Computed values

Task: estimate the MVS result for Hf2AuAs4 in P-4m2 (on the lattice of Hf2CuAs4).
Answer: mean density of states in a window of roughly ±0.2 eV centred on E_F 0.154 states/eV per atom

Task: estimate the mBEEF result for MgSc2Ni in P4/mmm.
Answer: mean density of states in a window of roughly ±0.2 eV centred on E_F 0.721 states/eV per atom and avg. Fermi velocity v_F 4.191 10⁵ m/s

Task: estimate the HSE06 result for USn in Pm-3m.
Answer: mean density of states in a window of roughly ±0.2 eV centred on E_F 0.816 states/eV per atom, spin polarization P close to the Fermi level 49.45 % and maximum site-projected spin moment 2.807 Bohr magnetons

Q: What does OFR2 give for NbMoTe4 in R3m (at 1.5 GPa)?
A: The mean density of states in a window of roughly ±0.2 eV centred on E_F is 0.499 states/eV per atom.

Q: What does TPSS give for Si4CSn3 in R3m?
A: The mean density of states in a window of roughly ±0.2 eV centred on E_F is 0.162 states/eV per atom.

Q: What does r²SCAN+SOC give for HfMn2Sb2 in I4/mmm?
A: The mean density of states in a window of roughly ±0.2 eV centred on E_F is 0.530 states/eV per atom, the maximum site-projected spin moment is 3.583 Bohr magnetons and the maximum absolute local orbital moment is 0.031 Bohr magnetons.

Task: estimate the LAK result for TaPt2Pd in Pmmn.
Answer: mean density of states in a window of roughly ±0.2 eV centred on E_F 0.383 states/eV per atom

Task: estimate the optB88-vdW result for SrPdAuAsSb in P4/nmm.
Answer: mean density of states in a window of roughly ±0.2 eV centred on E_F 0.361 states/eV per atom

Task: estimate the rVV10 result for NiS2 in P63mc (-2.4% uniaxial strain along [11-20]).
Answer: mean density of states in a window of roughly ±0.2 eV centred on E_F 0.376 states/eV per atom, strain energy per atom 4.220 meV/atom and uniaxial stress (tension positive) -3.414 GPa

Task: estimate the LDA result for IrPtAg2Al4 in P4mm (-1.5% uniaxial strain along [100]).
Answer: mean density of states in a window of roughly ±0.2 eV centred on E_F 0.307 states/eV per atom

Task: estimate the r2SCAN result for MnFePt2Ni4 in Pmm2 (+1.6% biaxial strain in the (001) plane, other dimensions held).
Answer: mean density of states in a window of roughly ±0.2 eV centred on E_F 0.481 states/eV per atom, spin polarization P close to the Fermi level -39.04 % and maximum site-projected spin moment 3.776 Bohr magnetons

Task: estimate the MVS result for LaZn2GeC in Cmcm (+0.8% biaxial strain in the (001) plane).
Answer: mean density of states in a window of roughly ±0.2 eV centred on E_F 0.428 states/eV per atom

Task: estimate the r²SCAN+SOC result for Pt2Ni3Al5 in C2/m.
Answer: mean density of states in a window of roughly ±0.2 eV centred on E_F 0.377 states/eV per atom

Task: estimate the PBEsol result for Hf4ZrIr5 in P4/mmm.
Answer: mean density of states in a window of roughly ±0.2 eV centred on E_F 0.750 states/eV per atom

Q: What does HSE06 give for Ca2NiCd3Ga4 in P-4m2 (remark: doubtful)?
A: The mean density of states in a window of roughly ±0.2 eV centred on E_F is 0.362 states/eV per atom.

Task: estimate the LDA result for Mo2Ru3 in P3m1 (at 4 GPa).
Answer: mean density of states in a window of roughly ±0.2 eV centred on E_F 0.913 states/eV per atom

Task: estimate the HSE06 result for Ta3Nb3In2 in I4mm.
Answer: mean density of states in a window of roughly ±0.2 eV centred on E_F 0.418 states/eV per atom

Q: What does rev-vdW-DF2 give for ScSe3 in Cmcm (+1.2% uniaxial strain along [010])?
A: The mean density of states in a window of roughly ±0.2 eV centred on E_F is 0.204 states/eV per atom, the strain energy per atom is 0.403 meV/atom and the uniaxial stress (tension positive) is 0.719 GPa.

Q: What does LDA (VWN) give for TaNb4Ru5 in P2/m (at 7.5 GPa)?
A: The mean density of states in a window of roughly ±0.2 eV centred on E_F is 0.671 states/eV per atom.

Q: What does PBEsol give for Zn3Sb2 in C2/m (+2.4% biaxial strain in the (010) plane, other dimensions held) (remark: doubtful: the average over energy may be far from the value at the Fermi level itself, and can even change the other way)?
A: The mean density of states in a window of roughly ±0.2 eV centred on E_F is 0.040 states/eV per atom.

Task: estimate the GAM result for HfRuGa2 in Cmcm.
Answer: mean density of states in a window of roughly ±0.2 eV centred on E_F 0.719 states/eV per atom

Task: estimate the SOGGA result for HfZrNbSb in I4/mmm.
Answer: mean density of states in a window of roughly ±0.2 eV centred on E_F 0.611 states/eV per atom

Task: estimate the r2SCAN result for Ni2Si in P63/mmc (on the lattice of Pd2Si).
Answer: mean density of states in a window of roughly ±0.2 eV centred on E_F 0.714 states/eV per atom, spin polarization P close to the Fermi level -10.71 % and maximum site-projected spin moment 0.113 Bohr magnetons

Task: estimate the r²SCAN+SOC result for LuIrAl in P-62m (-3.6% biaxial strain in the (0001) plane).
Answer: mean density of states in a window of roughly ±0.2 eV centred on E_F 0.678 states/eV per atom and ⟨σ_∥⟩ (tension positive) -2.879 GPa